- a-InGaZnO4 (low density, 4.75 g/cc), O atom (bonded to 1 In and 2 Ga; 2.87 Å from the defect) at an O vacancy holding one H (charge +1; as H on metal; the missing O was bonded to 2 In and 1 Ga; nearest metals Ga at 1.9 Å, In at 2.1 Å, In at 2.5 Å, Ga at 3.3 Å and In at 3.7 Å): r²SCAN (remark: not checked against measurements; a learned potential made the glass; without the cell's charged background, about 0.2 eV higher per unit of positive charge; with the core hole its sign may differ) initial-state O 1s core-level binding energy shift relative to the O average in the defect-free film 0.47 eV, initial-state O 1s core-level binding energy shift relative to the same atom in the defect-free structure 0.28 eV